Compound & Case & Theory & Remark & Result \\
\hline
Ru(0001) with 6.0×10¹⁴ Cl/cm² on its terrace & etch step *RuO2Cl + *Cl → RuO2Cl2(g) (the Ru is an adatom, and takes Cl from the terrace), surface area of 1.01 nm² per cell & r²SCAN+rVV10 & the saddle may be that of another motion & QTAIM charge of the reacting Cl atom in the transition state -0.47 e \\
clean (110) facet of Mo & reaction MoCl5 → MoCl4* + Cl* at a full inhibitor layer of diethyl disulfide (bound by Et2S2 → 2 C2H5S*; 2.6 per nm²), less one molecule per cell,, A = 1.54 nm² per cell & r²SCAN+rVV10 & an unconfirmed saddle; the inhibitors move aside, over an unknown barrier & Bader net atomic charge of the reacting Cl at the saddle point -0.64 e \\